DFT-PBE gives Ni5Ti3 [Im-3m, No. 229] a mean density of states in a window of roughly ±0.2 eV centred on E_F of 1.161 states/eV per atom.